{"compound": "wurtzite AlN", "space_group": "P63mc", "system": "B on Al's site next to Ca on Al's site, charge 0, spin 1/2, about Cs symmetry, nucleus: Al with 4 N at 1.87 to 1.92 Å, 1.92 Å from the atom with the most spin", "method": "DFT-HSE06", "remark": "the isotropic part lacks core polarization", "²⁷Al isotropic hyperfine coupling constant [MHz]": -24.6, "²⁷Al anisotropic hyperfine constant b (A∥ = a + 2b) [MHz]": 1.11}
{"compound": "porous organosilicate glass (SiCOH) with two methyl groups to three Si (modelled as Si27C18O45H54)", "system": "reaction Si-CH3 + CH3OH → Si-OCH3 + CH4 of one molecule with one Si-CH3 bond, at one 1.84 Å bond picked for a low transition state, with the attacked Si bonded to 3 O and 1 C, and the leaving C to 3 H and 1 Si at angles of 110°, 111° and 111° to the bond", "method": "transition-state theory on r2SCAN+rVV10", "remark": "not checked against measurements; the glass is a bond-switching model; may be several orders of magnitude too high; no tunnelling or back reaction", "intrinsic rate constant at 25 °C with the molecule in place at the bond (log10 of the value in s⁻¹)": -20.4, "log₁₀ of the pseudo-first-order rate constant per bond in s⁻¹, in equilibrium with gas at 1 bar and 25 °C": -20.5}
{"compound": "Cd-substituted SiGe (F-43m, Ge-site dopant fraction 6.25%, dopant concentration 1.5×10²¹ cm⁻³)", "system": "ordered alloy, periodic dopants in charge state q = 0, undoped lattice parameters from r2SCAN, w/o SOC", "method": "DFT-r2SCAN", "remark": "the same calculation in HSE06 missed its lab check", "calculated doping-induced band gap change between the host-like band edges [eV]": -0.330}
{"compound": "zinc blende SiGe", "system": "substitutional iron on the silicon site, an ordered alloy, charge 0, spin 2, about C3v symmetry, nucleus: Si with 4 Ge at 2.38 to 2.41 Å, 3.96 Å from the atom with the most spin, mean of 6 alike", "method": "DD-PBE0 on HSE06 geometries", "remark": "the isotropic part lacks core polarization", "isotropic hyperfine constant a(²⁹Si) [MHz]": -5.55, "silicon-29 dipolar hyperfine coupling constant (A∥ − A_iso)/2 [MHz]": -1.08}
{"compound": "amorphous In-Ga mixed oxide with a molar In-to-Ga ratio of 2:1", "system": "Ga atom (bonded to 4 O; to 5 O without the defect; 2.22 Å from the defect) at an O vacancy (charge 0; the missing O was bonded to 2 In and 2 Ga; nearest metals Ga at 1.6 Å, In at 2.1 Å, Ga at 2.2 Å, In at 2.4 Å and Ga at 3.4 Å)", "method": "DFT-r2SCAN", "remark": "such values missed their lab check; a learned potential made the glass; the structure isn't a minimum in HSE06", "⁷¹Ga C_Q [MHz]": 35.6, "quadrupole asymmetry parameter η": 0.28}
{"compound": "water-solvated [Mo(H3SiO4)(OH)3(H2O)] complex", "system": "trigonal bipyramidal, triplet, ligand bound by 1 O, protonated at O ×3; ligand, in any protonation state: silicate", "method": "ωB97M-V/SMD//B3LYP-D4 with no outer waters", "Mo–O(ligand) WBI": 0.58, "minimum Mo–OH Wiberg bond order": 0.82, "highest Wiberg bond index (WBI) between Mo and a hydroxide ligand": 0.86, "Mo–OH₂ bond order (Wiberg)": 0.28}
{"compound": "shorted capacitor of wurtzite Al0.67Sc0.33N (0001) on Pt(111) and under Hf-ended HfN(111)", "system": "8 cation planes thick, ordered alloy with zigzag chains of the rarer cation, fcc Pt and rock-salt HfN strained to fit the film, abrupt single-domain model, polarized toward the top interface, at the interface that the polarization points toward", "method": "r2SCAN+rVV10", "remark": "not checked against measurements", "out-of-plane separation Δz between the film's outermost cations and the electrode's terminating plane [angstrom]": 2.32, "electrode rumpling (first atomic layer) [angstrom]": 0.02, "area-normalized Bader charge of the adjacent half-electrode [e/nm²]": 3.78, "average net Bader charge of the outermost N in the film [e]": -2.25, "maximum height of the film's N atoms above its outermost cation plane [angstrom]": -0.39}
{"compound": "amorphous Ga-Zn mixed oxide with a molar Ga-to-Zn ratio of 1:5", "system": "O atom (bonded to 3 Zn; to 4 Zn without the defect; 2.69 Å from the defect) at an O vacancy (charge +2; the missing O was bonded to 4 Zn; nearest metals Zn at 1.9 Å, Zn at 2.0 Å, Zn at 2.3 Å, Zn at 2.4 Å and Ga at 2.9 Å)", "method": "LAK on r2SCAN geometries", "remark": "such values missed their lab check; a learned potential made the glass", "¹⁷O quadrupolar coupling constant C_Q [MHz]": 2.79}
{"compound": "interfacial Pd at coincident Ru(0001)/low-quartz SiO2(0001) (O-terminated)", "system": "solute replacing Ru, d = 0.7 Å from the interface plane, solute density 1/0.82 nm⁻², coincidence cell 13:4, twist 13.9°, ε(SiO2) = -0.9%, -0.9%", "method": "DFT-r2SCAN", "remark": "not checked against measurements; an idealized interface, with no sites tried inside the SiO2", "energy change on moving the solute from a substitutional site in bulk Ru to the segregation site [eV]": -0.56}
{"compound": "amorphous SiO2 slab carrying 4.1 F atoms per nm² of surface", "system": "etch step (*O)2SiF2 + FNO(g) → (*O)SiF3 + *ONO (FNO breaking the Si-O back bond; once the site has reacted with 1 HF), Si site with initial bond lengths Si-F 1.56, 1.57 Å and Si-O 1.60, 1.60 Å, breaking the 1.60 Å bond, 1.45 nm² cell", "method": "HSE06-D3(BJ)//r2SCAN+rVV10 with a CCSD(T) cluster correction", "remark": "not checked against measurements; one patch of a glass that a learned potential made; one site of one small amorphous model; the surface is metastable, as it has a lower form", "initial-state adsorption energy Ead (negative for binding) [eV]": -0.29, "ΔE_rxn from isolated reactants to product [eV]": -0.18}
{"compound": "GaN(0001) surface precovered with 3/4 ML OH and 1/4 ML H2O atop Ga, with 7.6 HCl per nm² then adsorbed", "system": "lateral cell area of 1.05 nm²", "method": "r2SCAN+rVV10", "remark": "a rebuilt layer, which a real surface needn't reach; the polar slab has an unscreened field; the starting surface has a lower form", "mean Bader charge of added H bonded to 1 N [e]": 0.44, "mean bonded H-N interatomic distance, added H attached to 1 N [angstrom]": 1.028}
{"compound": "amorphous In-Zn mixed oxide with a molar In-to-Zn ratio of 1:3", "system": "O atom (neighbours Zn at 1.98 Å (which has 4 O), Zn at 2.02 Å (4 O), In at 2.17 Å (5 O), In at 2.37 Å (6 O)), pristine, quenched model 6, 1 eV broadening, energies calibrated against the measured ZnO peak", "method": "r2SCAN with half a core hole", "remark": "such values missed their lab check; a learned potential made the glass", "O K-edge absorption threshold (taken at a cross-section of 0.25 Mb) [eV]": 531.28, "O K-edge XAS centroid (528–548 eV) [eV]": 538.19, "O K-edge NEXAFS peak position (1st of 2) [eV]": 536.9, "energy of the 2nd of 2 peaks in the O K-edge XANES [eV]": 541.1}